Simulation summary

Calculations on neutral gallium on the yttrium site in hexagonal GaRuY (P-6m2) (relative to the pure elements, supercell of 36 atoms) with r2SCAN+SOC (remark: doubtful: it includes the strain energy of another functional's geometry) yield a formation enthalpy of 2.0 eV.
Calculations on cubic CaGeSr (F-43m) with PBEsol yield a frequency of the lowest Γ-point optical mode (negative values denote imaginary frequencies) of 134.7 cm-1.
With r2SCAN, we obtain for hexagonal ordered GaTe0.5Se0.5 (P6_3mc) (remark: doubtful) an average electron effective mass of 0.15 m₀.
Calculations on the neutral niobium vacancy (site 2 of 2) in rhombohedral ordered Ta0.2Nb0.8C (R-3m) (40 atoms/cell) with r2SCAN yield an electronic density of states near the Fermi level (within about 0.4 eV) of 0.310 states/eV per atom.
With r2SCAN, we obtain for the neutral copper vacancy (next to 3 Ca and 6 In) in trigonal CaCuIn (P31m) (27 atoms/cell) an average outward relaxation of the first-neighbor shell around the defect of 0.018 Å and a largest displacement of a host atom of 0.156 Å.
With PBEsol, we obtain for the neutral titanium vacancy in hexagonal TiSiO4 (titanium orthosilicate) (P6_3mc) (36 atoms/cell) a total magnetization of the cell of 3.998 μ_B and a maximum site-projected spin moment of 0.711 μ_B.
Calculations on the (110) surface of TiRhCoSn (F-43m) (8.7 Å film) with PBEsol (remark: not the ground state) yield a work function of 4.3 eV.
Calculations on the orthorhombic RhTi7(1 0 0) surface (Immm) (6.1 Å thick) with HISS yield a work function of 3.5 eV.
With r2SCAN+SOC, we obtain for Sc substituting for Zr in Zr2Co (I4/mcm) (1 in 16) an electronic density of states near the Fermi level (within about 0.4 eV) of 1.021 states/eV per atom.
Calculations on hexagonal CdGe2Mn3 (P6/mmm) with HSE06 yield a cell volume per atom of 19 Å^3/atom.
Calculations on hexagonal BaSi2 (barium silicide) (P6/mmm) with HSE12 yield an electronic density of states near the Fermi level (within about 0.4 eV) of 0.424 states/eV per atom.
With PET-MAD-S 1.6 (machine-learned potential), we obtain for orthorhombic C3CaMg (Pmn2_1) a cell volume per atom of 15 Å^3/atom.